{"compound": "amorphous SiO₂ surface model (OH coverage = 4.1 nm⁻²)", "system": "band of the antisymmetric deformation of CH3 bonded to C (mixed with the scissor of CH2 bonded to C and N; 3 modes per cell) at the reacting site after the step O-H* + (O)2Hf(NEtMe)2* → (O)3Hf(NEtMe)* + HNEtMe (earlier: Hf(NEtMe)4 binds at O-H and loses NEtMe as HNEtMe, then the grafted group loses NEtMe as HNEtMe to another O-H), cell covering 1.5 square nanometres", "method": "PBEsol", "remark": "not checked against measurements; one small patch, and a learned potential made the glass; the product may have lower forms", "infrared intensity (per cell, field normal to the surface) [km/mol]": 5.7}
{"compound": "Si(100)-(2×1)-H phase with all dimers doubly occupied as H–Si–Si–H", "system": "band of the rock of CH3 bonded to C (the lower in wavenumber of 2 such; 2 modes per cell) at the reacting site after the step Si-H* + Hf(MeCp)2Me(OMe) → Si-Hf(MeCp)2(OMe)* + CH4, cell covering 1.2 square nanometres", "method": "PBEsol", "remark": "not checked against measurements; the product may have lower forms", "infrared intensity (per cell, field normal to the surface) [km/mol]": 0.2}